According to r2SCAN+rVV10, the etch step (*O)SiF3 + HCl(g) + H2O(g) → *OH + H2O(g) + SiClF3(g) (HCl breaking the last Si-O back bond, with H2O as the proton's relay; once the site has reacted with 1 HF) on OH-terminated α-quartz SiO2(0001) (geminal silanols, 9.7 OH/nm²) (cell area 1.44 nm²) (remark: not checked against measurements; a proton is already shared or passed in the adsorbed state) has an energy change on co-adsorbing the two unreacted molecules (negative means bound) of -1.10 eV.